DFT results

* antifluorite Li₂S: r2SCAN meta-GGA density 1.66 g/cm³, energy above competing phases -789 meV/atom, cohesive energy 3.55 eV/atom [measured: density 1.64 g/cm³, cohesive energy 3.59 eV per atom (heats of formation)]
* TiSi₁₅Se₁₆S₁₆ [P1, no. 1]: vdW-DF3-opt2 density 3.15 g/cm³, energy above competing phases 28 meV/atom
* La₆Pd₁₆In₇ [Fm3̄m, no. 225]: r2SCAN meta-GGA density 9.32 g/cm³, energy above competing phases 55 meV/atom, cohesive energy 4.42 eV/atom, states at Fermi level 0.63 per eV per atom
* Pt3Ga2GeSi3 [Pmmn]: r2SCAN meta-GGA density 9.76 g/cm³, energy above competing phases 11 meV/atom, cohesive energy 5.04 eV/atom, states at Fermi level 0.23 per eV per atom
* ZrTi₇O₁₆ [C2/m, no. 12]: r2SCAN meta-GGA density 4.01 g/cm³, energy above competing phases 17 meV/atom, cohesive energy 6.86 eV/atom
* LaCuGe [P-6m2]: r2SCAN meta-GGA density 6.91 g/cm³, energy above competing phases 23 meV/atom, cohesive energy 4.62 eV/atom, states at Fermi level 0.45 per eV per atom
* Fe₁₁Ti(PO₄)₈ [P1, no. 1]: r2SCAN+U density 3.87 g/cm³, energy above competing phases 24 meV/atom
* ScNiBC [P4/nmm, no. 129]: r2SCAN meta-GGA density 4.94 g/cm³, energy above competing phases -31 meV/atom, cohesive energy 6.24 eV/atom, states at Fermi level 0.18 per eV per atom
* GaTe₃ [P3̄m1, no. 164]: r2SCAN+D4 density 5.80 g/cm³, energy above competing phases 138 meV/atom
* BaHfSi₃O₉ [P6₃, no. 173]: r2SCAN meta-GGA density 4.29 g/cm³, energy above competing phases 24 meV/atom, cohesive energy 6.72 eV/atom
* Zr₂₀Sb₁₂N₃Te [C2/m, no. 12], spin-restricted: r2SCAN meta-GGA density 7.69 g/cm³, cohesive energy 5.47 eV/atom, states at Fermi level 0.497 per eV per atom
* Al2SbAs [Pmm2], no spin: r2SCAN+rVV10 density 4.03 g/cm³, cohesive energy 3.73 eV/atom
* PdP2 [C2/c]: r2SCAN meta-GGA density 5.52 g/cm³, energy above competing phases -166 meV/atom, cohesive energy 4.12 eV/atom [measured: density 5.631 g/cm³ (NiP2 type, calculated from the unit cell)]
* PaB₂C [R3̄m, no. 166]: r2SCAN meta-GGA density 9.61 g/cm³, energy above competing phases 63 meV/atom, cohesive energy 7.16 eV/atom, states at Fermi level 0.47 per eV per atom
* Zr₃Pb₂N₂ [R3̄m, no. 166]: r2SCAN meta-GGA density 8.94 g/cm³, energy above competing phases 94 meV/atom, cohesive energy 5.73 eV/atom, states at Fermi level 0.61 per eV per atom
* WZnGa₂ [I4/mmm, no. 139]: r2SCAN+rVV10 density 11.20 g/cm³, energy above competing phases 64 meV/atom, cohesive energy 4.02 eV/atom, states at Fermi level 0.08 per eV per atom
* orthorhombic MgSiN2 [Pna21]: DFT-LDA density 3.21 g/cm³, energy above competing phases -212 meV/atom [measured: density 3.12 g/cm³ (X-ray density, X-ray powder diffraction)]
* Ni₂CuGe₃ [P6₃/mcm, no. 193]: HSE06 hybrid DFT density 7.73 g/cm³, energy above competing phases 82 meV/atom
* AgCl [Cmcm, no. 63]: r2SCAN+rVV10 density 5.05 g/cm³, energy above competing phases 67 meV/atom, cohesive energy 2.83 eV/atom [measured: AgCl (Fm-3m): density 5.56 g/cm³ (single crystal, 293 K), cohesive energy 533.3 kJ/mol (enthalpy of atomisation at 298 K)]
* AcCu7In6O14 [R-3]: r2SCANh density 6.56 g/cm³, energy above competing phases 52 meV/atom
* β-NaVO₃: r2SCAN meta-GGA density 2.96 g/cm³, energy above competing phases 10 meV/atom, cohesive energy 5.35 eV/atom [measured: density 2.92 g/cm³ (β, metamunirite, calculated from unit cell, X-ray)]
* Bi₂Ge₃Te₆ [P6₃mc, no. 186]: optB86b-vdW density 6.89 g/cm³, energy above competing phases 32 meV/atom, states at Fermi level 0.13 per eV per atom [measured: Bi2Ge3Te6 (trigonal, R-3m): density 7.111 g/cm³ (X-ray density)]
* Zr₆Al₆Sn₂C₉ [R3̄m, no. 166], spin-restricted: r2SCAN+rVV10 density 5.60 g/cm³, cohesive energy 6.50 eV/atom, states at Fermi level 0.113 per eV per atom
* Ag2Au8Al [C2/m]: r2SCAN meta-GGA density 15.95 g/cm³, energy above competing phases 22 meV/atom, cohesive energy 3.45 eV/atom, states at Fermi level 0.27 per eV per atom